Q: What does GGA-PBEsol give for a chlorine-on-tellurium substitution (site 2 of 3) in CdHgSeTe (P1) (1 in 9)?
A: The calculated energy separation between the highest filled and lowest empty states is 0.000 eV.

Task: estimate the HSE result for a cadmium-on-silver substitution in Ag2HgSnS2Te2 (Fmm2) (1 in 8).
Answer: calculated energy separation between the highest filled and lowest empty states 0.000 eV